Computed values

crystal	symmetry	case	functional	remark	result
SiC	F-43m	Hf on Si's site at the intrinsic stacking fault on (111), charge 0	PBEsol on rescaled r2SCAN geometries (VASP)	not checked against measurements	ΔE_seg (site adjacent to the fault plane, nearest position, negative = segregation favored) -0.151 eV; minimum segregation energy among sites near the fault, negative if attractive -0.173 eV
single gas-phase pair of neutral Ag and Pt atoms	-	classical trajectories on the repulsive branch of the lowest potential curve found, at the stated c.m. energy	scalar-relativistic CCSD(T)	not checked against measurements	momentum-transfer cross section at 100 eV 5.45 Å²; momentum-transfer cross section at 300 eV 3.57 Å²
La(Zr) substitutional point defect at the 180° domain wall with (100) wall plane in FE orthorhombic Pca2_1 ZrO2	-	with the tetragonal pattern reversed and the polar layers in register, charge -1, defect at (0, 0, 0) of the non-polar parent's cell, one defect per 51 Å² of wall, wall moving with oxygen crossing the cation plane	LDA on r2SCAN+rVV10 geometries	not checked against measurements	activation energy for motion of an equal area of pristine domain wall 0.103 eV
oxidation by aqueous H2O2 of the Si–Si bond in silicon modeled as a Si(SiH3)(OH)2–SiH3 cluster	-	stepwise oxidation mechanism, 3 additional explicit waters, etchant concentration 1 mol/L	PBE0-D3(BJ)/SMD//B3LYP-D4	this method missed its lab check	complexation free energy at 25 °C (reactant complex minus separated reactants) 16.3 kJ/mol; free-energy difference at 25 °C (first intermediate, an adduct, minus separated reactants) 70.7 kJ/mol; Gibbs energy ΔG of transition state 2 (transfer of hydrogen) relative to the infinitely separated reactants at 25 °C 78.3 kJ/mol; ΔG(separated reactants → adduct Int2) at 25 °C 50.4 kJ/mol; Gibbs energy of the third transition state relative to the separated reactants (Si-O forms, Si-Si breaks, O-O breaks and 3 H transfers, 25 °C) 76.0 kJ/mol; free energy of the product complex with respect to the isolated reactants at 25 °C -512.7 kJ/mol